Computed values

With rev-vdW-DF2, we obtain for the surface step CH3N(CH3)CHCN(CH3)CH3* + O* → CH3N(CH2)CHCN(CH3)CH3* + OH* on the (0001) face of cobalt a dTS(C-H), breaking bond of 1.46 Å, a forming H-O bond distance at the TS of 1.22 Å, a TS imaginary mode frequency with a frozen slab (absolute value) of 1361 1/cm, a Bader charge on the adsorbate in the transition state (net) of -1.41 e and a ZPE correction to the forward barrier of -0.16 eV.

With rev-vdW-DF2//PBE0-D3(BJ), we obtain for the gas-phase reaction Al(C2H5)2(EtCp) → Al(EtCp) + CH3CH2CH2CH3 (remark: not checked against measurements) a heat of reaction, ΔH, at 298 K of 6.7 kJ/mol.

Calculations on Co in an interstitial position in wurtzite gallium(III) nitride (P63mc, no. 186) (charge +1, spin 1, about C3v symmetry, nucleus: Ga with 4 N at 1.94 to 1.97 Å, 3.98 Å from the atom with the most spin, mean of 3 alike) with HSE (remark: the isotropic part lacks core polarization) yield a principal value of A(⁶⁹Ga) closest to zero of 11.1 MHz, a gallium-69 hyperfine parameter along the principal axis of second-strongest coupling of 11.5 MHz and a principal value of A(⁶⁹Ga) with the greatest magnitude of 14.8 MHz.

Calculations on a free-standing (10-10) slab, 0.94 nm thick, of ruthenium metal (P63/mmc, no. 194) (8 atomic layers, both surfaces Ru-terminated and cleaved 0.78 Å above the next layer, T = 300 K, transport along [0001]) with PBEsol + non-self-consistent spin-orbit coupling on rescaled r²SCAN geometries (remark: not checked against measurements; functionals differ widely on its moments) yield a conductance per unit width in the ballistic limit of 14.5 G₀/nm, an area-normalized ballistic conductance of 1.20 ×10¹⁵ S/m², a ballistic conductance per unit area relative to bulk of 0.724 and a conductivity ratio σ/σ_bulk assuming equal, constant relaxation times of 0.372.

Calculations on the initial complex formed between IrF6 and SiCl2 in the gas phase en route to the insertion product Ir(SiCl2F)F5 (quartet state) with PW6B95-D3(BJ)//ωB97X-D3(BJ) (remark: not checked against measurements; strong spin-orbit coupling is left out) yield a ΔH(298 K) relative to separated reactants of -221.0 kJ/mol.

With r²SCAN-D4//ωB97X-D3(BJ), we obtain for the reaction SnH2(NH3)(g) → SnH2(g) + NH3(g) (remark: not checked against measurements) a BDE at 0 K of 0.89 eV.

Calculations on the ligand transfer F* + HBr → Br* + HF, which hands Br to a top Zn atom (originally bonded to 4 F and 1 O) on fluorinated ZnO(10-10) in the wurtzite structure, 11.9×10¹⁴ F/cm² (cell area 1.34 nm²) with r²SCAN+rVV10 (remark: the saddle covers only a later part of the step; the surface is metastable, as it has a lower form) yield a zero-point energy contribution to the activation energy from the adsorbed state of 0.06 eV and a zero-point energy correction to the transition-state energy, relative to the separated reactants of 0.11 eV.

Calculations on the fluorine-decorated oxygen vacancy close to the a-Al2O3/bixbyite-In2O3(001) interface (located in bixbyite-type In2O3 at a distance of 7.3 Å from interface 1) with HSE (remark: one site in one model) yield a total spin magnetization in charge state +1 of 0.00 μB, a minimum bond length at the F atom (F–In bond), charge state +1 of 2.217 Å and an IAO partial charge on F (charge state +1) of -0.50 e.